When Cu2CdSnS4 (tetragonal, I-42m) at ambient pressure is measured, a = 5.586 Å and the density is 4.766 g/cm³ (X-ray density).
Task: estimate the DFT-HSE06 result for stannite Cu2CdSnS4 (I-42m) (at 3 GPa).
Answer: length of lattice vector a 5.548 Å, lattice constant c 10.74 Å, ρ_calc 4.888 g/cm³, average nearest-neighbor distance 2.342 Å, shortest Cd nearest-neighbour distance 2.513 Å and maximum first-shell Cd–neighbour separation r_max 2.513 Å

Task: estimate the DFT-HSE06 result for K2VI3F (Immm, No. 71) (remark: without LO-TO splitting).
Answer: maximum zone-center phonon frequency (no LO-TO splitting) 321 cm-1